With DD-RSH-CAM, we obtain for Cu replacing W in scheelite-type BaWO4 [I41/a] (dopant: Cu, 12.5%) a theoretical HOMO-LUMO energy gap ΔEHL of 5.345 eV, a total magnetic moment per cell of 5 Bohr magnetons and a maximum site-projected spin moment of 0.989 Bohr magnetons.
With DFT (PBEsol), we obtain for a (11-20) film of LaRhGe (about 8 Å thick (on the ordered crystal's own axes), with Si for the outermost Ge) a mean nearest-neighbor separation of 2.536 Å, a height difference Δz between the highest and lowest atoms of 6.572 Å and a nearest-neighbor distance between a substituted site and the rest of the film of 2.303 Å.